DFT results

crystal & symmetry & system & theory & remark & calculated widest gap near the Fermi level [eV] & calculated gap between filled and empty levels [eV] & net spin moment of the cell [μB] \\
\hline
Cs2LiBi & Cmcm & neutral Bi vacancy, 32-atom cell & PBE0-1/3 & doubtful & 1.008 & 1.008 & 1 \\